Calculated properties

formula	system	method	remark	result
a-WO₃ with 4.1 OH/nm² (W native oxide model)	reaction O-H* + hexyne → O-(hexyne·H)* (hexyne = 3-hexyne), lateral cell area: 1.46 nm²	r2SCAN+rVV10	one patch of a glass that a learned potential made	dTS(H–C) of the bond formed in the reaction 1.15 angstrom; dTS(C–O) of the bond formed in the reaction 2.92 angstrom; dTS(O–H) of the bond cleaved in the reaction 1.81 angstrom; lower limit of the transition-state imaginary frequency 71 cm^-1; ZPE correction to the transition-state energy, relative to the separated reactants -0.06 eV
F⁻-induced Si–N bond scission in the SiCN model cluster Si(NH₂)₃-N(CH₃)SiH₃ in water	3 added explicit waters, c(etchant) = 1 mol/L, along the associative path	ωB97M-V/SMD//B3LYP-D4	this method missed its lab check	G(reactant complex) − G(separated reactants) at 25 °C 33.8 kJ/mol; G(TS1) − G(separated reactants) for Si–F formation at 25 °C 72.5 kJ/mol; Gibbs free energy of the first intermediate (adduct) relative to the separated reactants at 25 °C 55.0 kJ/mol; Gibbs free energy change from the isolated reactants to the second transition state (hydrogen transfer) at 25 °C 78.7 kJ/mol; Gibbs free energy of the second intermediate (adduct) relative to the separated reactants at 25 °C 66.2 kJ/mol; ΔG(separated reactants → Si-N cleavage TS3) at 25 °C 67.0 kJ/mol
diamond cubic silicon	substitutional germanium impurity adjacent to interstitial silicon, charge -1, spin 1/2, about Cs symmetry, nucleus: Si with 4 Si at 2.35 to 2.36 Å, 4.33 Å from the atom with the most spin, mean of 2 alike	PBEsol on HSE06 geometries	probably depends on the cell's size; sensitive to the k-mesh	integrated spin magnetization in the atom's Voronoi volume 0.022 electrons
MoO(CH3)Cl3 adsorbed on Mo(321)	-	rev-vdW-DF2	some starts fell apart, so it may be short-lived	q_ads (Bader) -1.99 e; adsorbate-induced work function change, one adsorbate per 1.11 nm² 0.25 eV; highest harmonic vibrational frequency of the adsorbate 3034 cm^-1
4H-SiC:Ga (P63mc, [Ga] = 1.0×10²¹ cm⁻³, 2.08% of Si sites)	periodically repeated neutral dopants, h site coordinated by 4 C, r2SCAN lattice constants of the pristine host, site symmetry 3m, no SOC	LAK on r2SCAN geometries	the same calculation in HSE06 missed its lab check; another form is close in energy, and other methods may prefer it	optical (conductivity) effective mass of holes in the c direction (undoped host, RBA, same carrier density) 0.988 m_0; optical mass for E ⊥ c in the rigid-band model of the undoped crystal at matched hole density 1.11 m_0
isolated neutral Mg–Cr atom pair	head-on approach along the lowest potential curve found, at the stated c.m. energy	scalar-relativistic r2SCAN	not checked against measurements	minimum interatomic separation R_min in a collision at 1000 eV 0.4224 angstrom; minimum interatomic separation R_min in a collision at 3000 eV 0.2727 angstrom
CH₃CH* → CH₂CH* + H* on Rh(211)	-	RPBE//rev-vdW-DF2	-	activation barrier relative to the adsorbed reactant 0.46 eV
the gas-phase dissociative electron attachment e⁻ + SeO(OH)2 → Se(OH)2 + O⁻	-	CCSD(T)//ωB97X-D3(BJ)	not checked against measurements	thermochemical threshold Eth(0 K) 2.74 eV